SiH4* → SiH3* + H* step on CsCl-type RuSi(110) with Ru/Si termination and a tmm precoverage of 2.1 nm⁻², 0.97 nm² cell, tmm: trimethylenemethane by rev-vdW-DF2 => TS Si···H distance (bond cleavage) 3.24 Å, ν‡ (magnitude of the imaginary frequency, fixed slab) 516 cm-1, transition-state net Bader charge of the adsorbate -0.09 e, zero-point vibrational energy correction to the forward reaction barrier -0.07 eV
SiH3N(CH3)2* → SiH2N(CH3)2* + H* elementary reaction on Si-terminated MnP-type RhSi ((011) facet, axes b < a < c) with an Cl precoverage of 7.6 per nm², 1.58 nm² cell by rev-vdW-DF2 (remark: the layer rearranges into a higher form than its reference, and a lower one may exist) => TS Si···H distance (bond cleavage) 2.09 Å, ν‡ (magnitude of the imaginary frequency, fixed slab) 371 cm-1, transition-state net Bader charge of the adsorbate 0.19 e, zero-point vibrational energy correction to the forward reaction barrier -0.06 eV